Simulation summary

## Ag5AuIn2 [I4/mmm]
r2SCAN results
phonon-limited basal-plane resistivity at 300 K: 7.061 μΩ·cm
e-ph resistivity at 300 K (I ∥ c): 6.864 μΩ·cm
electron-phonon coupling constant λ: 0.399
electronic mean free path at T = 300 K: 14.46 nm

## ScAlN2 [P4/mmm], +1.2% (001) biaxial strain
r2SCAN results
V/N: 10.2 Å3/atom

## ZrRhBi [F-43m], +1% (001) biaxial strain
MACE-MPA-0+D3(BJ) (machine-learned potential) results
strain energy: 3.017 meV/atom
average of the two in-plane principal stresses (tension taken as positive): 2.205 GPa

## AuPO4 [I-4], lattice fixed to that of AuAsO4
r2SCAN results
calculated energy gap: 1.61 eV

## Ni2Al3 [P63/mmc]
LDA results
V/N: 14.1 Å3/atom

## TiIrRuAl6 [P4mm]
HISS results
average DOS within approximately ±0.2 eV of the Fermi level: 0.221 states/eV per atom

## InLaYAl [F-43m]
LDA results
V/N: 25.4 Å3/atom

## Sc2AlN3 [Pmmm]
PBEsol+SOC results
remark: doubtful: it includes the strain energy of another functional's geometry
E_form: -1.71 eV per atom

## Ca2SnO4 [Pbam], +1.5% biaxial strain in the (001) plane
r2SCAN results
strain energy: 4.813 meV/atom
average of the two in-plane principal stresses (tension taken as positive): 3.872 GPa

## LiMgN3O6 [R3m]
r2SCAN results
remark: doubtful
hole effective mass m_h* harmonically averaged over directions: 2.571 mₑ

## SrP2O6 [P-31m]
r2SCAN results
E_form: -2.51 eV per atom
experiment: SrP2O6 (phase not stated): formation enthalpy -587.5 kcal/mol, or -2.831 eV/atom (derived from vapour pressure data, Knudsen effusion)

## W2Co3Al [Cmmm]
PBEsol results
average DOS within approximately ±0.2 eV of the Fermi level: 0.740 states/eV per atom